Simulation summary

nickeline (nickel monoarsenide)
functional: DFT (r2SCAN)
mean density of states in a window of roughly ±0.2 eV centred on E_F: 0.470 states/eV per atom
⟨v_F⟩: 6.488 10⁵ m/s

tetragonal TiRu2Ga (No. 123)
functional: DFT-PBE
mean density of states in a window of roughly ±0.2 eV centred on E_F: 0.632 states/eV per atom
⟨v_F⟩: 3.833 10⁵ m/s

rhombohedral Zr2CN (No. 166)
functional: DFT-PBEsol
mean density of states in a window of roughly ±0.2 eV centred on E_F: 0.254 states/eV per atom
⟨v_F⟩: 8.246 10⁵ m/s
directionally averaged bare plasma frequency: 6.474 eV
Drude ħω_p (ab-plane component): 6.481 eV
Drude ħω_p (c-axis component): 6.461 eV
⟨ρλ⟩ (orientational average): 10.43 10⁻¹⁶ Ω m²

Lu3PbC (Pm-3m)
functional: SCAN
mean density of states in a window of roughly ±0.2 eV centred on E_F: 0.410 states/eV per atom

B2 RuAl (Pm-3m)
functional: DFT-PBEsol
mean density of states in a window of roughly ±0.2 eV centred on E_F: 0.773 states/eV per atom
directionally averaged bare plasma frequency: 7.868 eV
⟨ρλ⟩ (orientational average): 5.527 10⁻¹⁶ Ω m²

B2 LuAu (No. 221)
functional: PBE+D3(BJ)
mean density of states in a window of roughly ±0.2 eV centred on E_F: 0.482 states/eV per atom
⟨v_F⟩: 7.117 10⁵ m/s

trigonal TaNb2C3 (No. 164)
functional: DFT-PBEsol
mean density of states in a window of roughly ±0.2 eV centred on E_F: 0.333 states/eV per atom
Hill shear modulus: 223.4 GPa
aggregate Young's modulus Y (VRH): 546.3 GPa
elastic constant C11: 613.5 GPa
elastic constant C12: 166.1 GPa
elastic constant C13: 206.6 GPa

hexagonal PtSb (No. 194), on the lattice of NiSb
functional: DFT-PBE
mean density of states in a window of roughly ±0.2 eV centred on E_F: 0.304 states/eV per atom
⟨v_F⟩: 9.320 10⁵ m/s

B2 YZn (Pm-3m), -3% uniaxial strain along [001]
functional: DFT-PBEsol
mean density of states in a window of roughly ±0.2 eV centred on E_F: 1.134 states/eV per atom
⟨v_F⟩: 2.868 10⁵ m/s
directionally averaged bare plasma frequency: 3.933 eV
Drude ħω_p (ab-plane component): 4.124 eV
Drude ħω_p (c-axis component): 3.520 eV
⟨ρλ⟩ (orientational average): 11.60 10⁻¹⁶ Ω m²

hexagonal HfWAlC (No. 187)
functional: DFT-PBEsol
mean density of states in a window of roughly ±0.2 eV centred on E_F: 0.535 states/eV per atom
Hill shear modulus: 118.9 GPa
aggregate Young's modulus Y (VRH): 293.6 GPa
elastic constant C11: 335.2 GPa
elastic constant C12: 96.89 GPa
elastic constant C13: 123.5 GPa

C54 titanium disilicide (No. 70), +1.5% uniaxial strain along [010], other dimensions held
functional: DFT-PBE
mean density of states in a window of roughly ±0.2 eV centred on E_F: 0.377 states/eV per atom
energy relative to the unstrained structure: 2.867 meV per atom
uniaxial tensile stress (negative in compression): 4.363 GPa

B2 nickel monoaluminide, at 2.5 GPa
functional: DFT-PBE
mean density of states in a window of roughly ±0.2 eV centred on E_F: 0.424 states/eV per atom
⟨v_F⟩: 7.217 10⁵ m/s